the second transition state in the aqueous cleavage of the Sn-O bond of Sn(OH)3-OSn(OH)3 (a cluster model of SnO2) by HO2⁻ (keeping its O-O bond) (3 further explicit waters, etchant at 1 mol/L, a path on which the metal first binds the new group; at this point: H transfer) was studied in ωB97M-V/SMD//B3LYP-D4, where its WBI of the Sn–O bond to the leaving group equals 0.39, its IAO net charge q(Sn) of the central atom equals 1.93 e and its IAO charge on the leaving O equals -0.86 e.